Simulation summary

Q: What does r2SCAN give for NiCu5 (space group P4/mmm)?
A: The N(E) within ~0.2 eV of EF is 0.441 states/eV per atom.

Task: estimate the HSE06 result for Ga2Cu2STe3 (space group C2) (biaxial ε∥ = -1%, (001) plane).
Answer: calculated energy band gap 1.50 eV

Q: What does PBEsol give for PdMn2Sc3 (space group P4/mmm)?
A: The elastic constant C13 is 84.39 GPa, the elastic constant C33 is 153.5 GPa, the elastic constant C44 is 53.94 GPa, the maximum local spin moment is 1.990 μB, the ν_VRH is 0.294 and the polycrystalline longitudinal elastic wave velocity vl is 4.880 km/s.

Task: estimate the PET-OMAD-S (machine-learned potential) result for Si4C3Ge (space group P-43m) (biaxial ε∥ = -0.5%, (001) plane).
Answer: strain-induced change in total energy 0.495 meV atom⁻¹ and average in-plane normal stress (+ tensile, − compressive) -1.305 GPa

Task: estimate the DD-RSH-CAM+SOC result for Tl2SnSe2O8 (space group R-3m).
Answer: calculated energy band gap 5.29 eV

Task: estimate the LDA result for MgZr2Al (space group P4/mmm).
Answer: elastic constant C13 56.57 GPa, elastic constant C33 135.8 GPa, elastic constant C44 67.67 GPa, ν_VRH 0.281, polycrystalline longitudinal elastic wave velocity vl 5.442 km/s and S-wave velocity of the polycrystalline material 3.002 km/s

Task: estimate the SCAN+rVV10 result for Cu3Au-type Cu3Pt.
Answer: cell volume per atom 12.2 A^3/atom

Task: estimate the HSE06 result for CdMg2S2O (space group Cm).
Answer: me* 0.27 m_e

Q: What does r2SCAN give for SnBaLi2O4 (space group I-42m)?
A: The a-axis lattice constant is 5.541 angstrom, the c lattice constant is 7.306 angstrom, the calculated density is 4.943 g/cm^3, the mean nearest-neighbour (NN) spacing is 2.083 angstrom and the average distance d_avg from Li to the 4 nearest atoms is 2.098 angstrom.

Q: What does LDA give for TiBaN2 (space group P4/nmm)?
A: The calculated direct gap Eg,dir is 0.669 eV.

Q: What does MACE-MPA-0 (machine-learned potential) give for Hg4O2TeS (space group Cm) (remark: doubtful: the cell and its end members may not have kept one structure)?
A: The mixing energy relative to Hg2OS and Hg2OTe in the Cm structure is 4.111 meV atom⁻¹.

Q: What does HSE06 give for Zn2MgSSe2 (space group Cmc2_1)?
A: The calculated direct gap Eg,dir is 3.152 eV.

Q: What does r2SCAN give for CrMn2Ga (space group Fm-3m) (-1.2% biaxial strain in the (001) plane) (remark: doubtful: the run may have ended in a false, metastable or unconverged electronic or spin state)?
A: The lowest Γ-point phonon frequency excluding acoustic modes (imaginary reported as negative) is 151.3 1/cm.

Q: What does MS-PBEl give for Al2Ga2N3P (space group Cmm2) (remark: doubtful: the gap is so narrow that the bands may be inverted)?
A: The hole eff. mass (directional harmonic avg.) is 0.533 m_e.

Task: estimate the HSE06 result for NaTlTeBr4Cl2 (space group C2).
Answer: calculated direct gap Eg,dir 3.180 eV

Task: estimate the r2SCAN+D3(BJ) result for V3Pt5 (space group Amm2).
Answer: N(E) within ~0.2 eV of EF 0.944 states/eV per atom

Q: What does r2SCAN give for Ga4Ca2Sr (space group Immm) (biaxial ε∥ = +2.4%, (001) plane)?
A: The a-axis lattice constant is 4.350 angstrom, the cell parameter along the b axis is 4.736 angstrom, the c lattice constant is 18.32 angstrom, the calculated density is 3.932 g/cm^3, the mean nearest-neighbour (NN) spacing is 2.846 angstrom and the strain component in the direction normal to (001) is -1.611 %.

Q: What does r2SCAN give for PtTa (space group Pmma)?
A: The N(E) within ~0.2 eV of EF is 0.775 states/eV per atom and the mean Fermi velocity ⟨vF⟩ is 4.039 10⁵ m/s.

Task: estimate the MACE-MPA-0 (machine-learned potential) result for ScSrBa2 (space group F-43m).
Answer: polycrystalline longitudinal elastic wave velocity vl 2.433 km/s, S-wave velocity of the polycrystalline material 1.118 km/s and Debye temperature from elastic constants 103.8 K

Task: estimate the PET-OMat-S (machine-learned potential) result for ZrAuZnSn (space group Pmmm).
Answer: bulk modulus 98 GPa

Task: estimate the r2SCAN+rVV10 result for Zr3S5Te (space group P3m1).
Answer: N(E) within ~0.2 eV of EF 0.200 states/eV per atom

Q: What does HSE06 give for HfMgN2 (space group I4_1/amd) (+2.4% uniaxial strain parallel to [100])?
A: The calculated direct gap Eg,dir is 1.743 eV.

Task: estimate the HISS+SOC result for PbSrSO6 (space group P312) (using the CaPbSO6 cell parameters).
Answer: calculated direct gap Eg,dir 4.624 eV

Task: estimate the PBEsol result for Pt3BaSi2 (space group P6/mmm).
Answer: cell volume per atom 18.2 A^3/atom